Simulation summary

Formula & Case & Functional & Remark & Quadrupole coupling C_Q of ¹¹⁵In [MHz] & Field-gradient asymmetry η \\
\hline
low-density amorphous structure of InGaZnO$_{4}$ at 5.24 grams per cubic centimetre & In atom (with a share of the trapped electrons; neighbours O at 2.10, 2.19, 2.34 and 2.63 Å; nearest metal Zn at 2.86 Å; 2.0 Å from the defect) at an O vacancy holding one H (charge -1; as H on metal; the missing O was bonded to 1 In, 2 Ga and 1 Zn; nearest metals Zn at 1.6 Å, In at 2.0 Å, Ga at 2.3 Å, In at 3.2 Å and Ga at 3.4 Å) & HSE06 on r²SCAN geometries & such values missed their lab check, which had only other elements; a learned potential made the glass; it may ionize in a larger cell; metals trap two of the electrons, and in HSE06 such forms are almost never as stable as charge +1; the sign means little, as η is near 1 & -324 & 0.88 \\